Computed values

r²SCAN+rVV10 run on Rb2MnSe2 in Ibam finished: mean on site force constant (Rb) = 30 N/m, mean on site force constant (Mn) = 103 N/m, mean on site force constant (Se) = 79 N/m
DFT (r2SCAN) run on eulytine-type Bi4Ge3O12 (remark: signs depend on the cell's orientation) finished: piezoelectric stress coefficient (e14) = -0.03 C/m²; vs observed: piezoelectric coefficient e14 = 0.0376 C/m² (cubic, single crystal)
r²SCAN+rVV10 run on Ba2TeS in P63/mmc, T = 300 K finished: lattice thermal conductivity (a) = 2.6 W/(m K), lattice thermal conductivity (b) = 2.6 W/(m K), lattice thermal conductivity (c) = 2.8 W/(m K)
DFT (r2SCAN) run on Ca2BN2Cl in Pnma, T = 600 K finished: frequency below which heat is carried in 100 nm grains (50%) = 86 cm-1, frequency below which heat is carried in 100 nm grains (90%) = 219 cm-1
r²SCAN+rVV10 run on CsGdCdTe3 in Cmcm, at 300 K finished: frequency below which heat is carried (50%) = 30 cm-1, frequency below which heat is carried (90%) = 76 cm-1
r²SCAN+U run on gillespite-type BaCrSi4O10 finished: nearest neighbours (Si–O) = 1.59 Å, nearest neighbours (Cr–O) = 1.99 Å, nearest neighbours (Ba–O) = 2.73 Å
DFT (r2SCAN) run on Sr2Te3O8 in C2/c finished: mean phonon frequency (Sr) = 140 cm-1, mean phonon frequency (Te) = 171 cm-1, mean phonon frequency (O) = 402 cm-1
DFT (r2SCAN) run on ScP5 in P21/m, at 300 K finished: median free path (heat carriers) = 39 nm, median speed (heat carriers) = 3.6 km/s, median lifetime (heat carriers) = 11 ps
DFT (r2SCAN) run on TaW in Imma finished: plasma energy = 6.6 eV, root mean square Fermi speed = 0.66 ×10⁶ m/s, states of both spins at Fermi level = 0.65 per eV per atom, electron phonon coupling lambda = 0.34, transport electron phonon coupling = 0.32, phonon energy below which half of the transport coupling lies = 18 meV
r²SCAN and r²SCAN+rVV10 run on In2SiS3 in P-1 finished: highest polar longitudinal frequency = 572 cm-1
DFT (r2SCAN) run on Zr2SnC MAX phase finished: electron phonon coupling lambda = 0.35, three lowest branches share of lambda = 25 %, superconducting temperature = 0.13 K, superconducting temperature anisotropic = 0.21 K, superconducting temperature by McMillan's formula = 0.15 K, superconducting temperature by Allen and Dynes formula = 0.15 K
DFT (r2SCAN) run on NaSr4B3N6 in Im-3m finished: vibrational free energy (50 K) = 79 meV/atom, vibrational free energy (100 K) = 77 meV/atom, vibrational free energy (200 K) = 66 meV/atom, vibrational free energy (298 K) = 46 meV/atom, vibrational free energy (600 K) = -47 meV/atom, vibrational free energy (1000 K) = -225 meV/atom
DFT (r2SCAN) run on beta-Li3PO4 in Pmn21 finished: mean phonon frequency (Li) = 431 cm-1, mean phonon frequency (P) = 643 cm-1, mean phonon frequency (O) = 513 cm-1
HSE06+SOC run on Ca3Ga2P4 in C2/c finished: undoped Seebeck coefficient with scattering by density of states (900 K) = 876 μV/K
r²SCAN+U run on K3U2ZrO9 in P3m1 finished: net spin moment (with spin-orbit coupling) = 0.94 μB per formula unit
r²SCAN+rVV10 run on BaP15 in P-1 finished: vibrational free energy (50 K) = 49 meV/atom, vibrational free energy (100 K) = 46 meV/atom, vibrational free energy (200 K) = 33 meV/atom, vibrational free energy (298 K) = 10 meV/atom, vibrational free energy (600 K) = -97 meV/atom, vibrational free energy (1000 K) = -298 meV/atom